[r²SCAN on HSE06 geometries] diamond cubic Si (space group Fd-3m, no. 227), aluminum interstitial defect (Alᵢ), charge +2, spin 1/2, about Td symmetry, nucleus: Si with 4 Si at 2.36 to 2.43 Å and 1 Al at 2.48 Å, 2.48 Å from the atom with the most spin, mean of 4 alike: Voronoi atomic spin population ρ = 0.024 electrons